Computed values

HfZr2N3 (P-3m1) by vdW-DF-cx -> mean density of states in a window of roughly ±0.2 eV centred on E_F 0.292 states/eV per atom